Simulation summary

the bcc Mo Σ11 (332)[11̄0] symmetric tilt grain boundary containing Cu (X_Mo substitutional at the GB, distance to GB plane 2.5 Å, one X atom per 0.93 nm²) was studied in DFT-r2SCAN (remark: this method missed its lab check), where its segregation energy relative to a substitutional site in bulk Mo (negative = favorable segregation) equals -0.34 eV.
Within DFT-r2SCAN, Nb at the Mo(110)/TiN(001) coincidence interface (most open Mo site, solute density 1/0.84 nm⁻², coincidence cell 12:10, twist 26.2°, ε(TiN) = -1.9%, -4.1%) (remark: not checked against measurements; an idealized interface, with no sites tried inside the TiN) is found to have a segregation energy relative to a substitutional site in bulk Mo (negative = favorable segregation) of -0.17 eV.
F at the coincidence interface of Mo(110) with Si-terminated 3C-SiC(111) (one solute atom per 0.84 nm², matched at 6:5 surface cells, rotated by 19.5°, SiC strained by 2.3% and 0.2%) was studied in DFT-r2SCAN (remark: not checked against measurements; an idealized interface, with no sites tried inside the SiC), where its minimum segregation energy over all sites, relative to a substitutional site in bulk Mo (negative if bound) equals -2.75 eV.
cobalt at the coincidence-lattice interface of molybdenum (110) with the (0001) face of β-phase Si₃N₄ (substitutional at the Mo site under greatest compression, 1.05 nm² per solute, 15:2 supercell matching, rotation 19.5°, in-plane strain in Si₃N₄ of 3.6% and 1.5%) was studied in DFT-r2SCAN (remark: not checked against measurements; an idealized interface, with no sites tried inside the Si3N4), where its segregation energy relative to a substitutional site in bulk Mo (negative = favorable segregation) equals 0.33 eV.